DFT results

crystal; case; theory; remark; d_min(H_molecule–Zn_surface) [Å]; net Bader charge on the adsorbed molecule [e]
(0001)-oriented wurtzite ZnO with a hydroxyl-terminated surface carrying 5.6 bridged OH groups/nm²; tricarbonyl(trimethylenemethane)ruthenium adsorbed, in-plane cell area 1.08 nm²; r2SCAN+rVV10; "a lower, reacted state exists; includes a rearrangement of the surface; the polar slab has an unscreened field"; 2.56; -0.05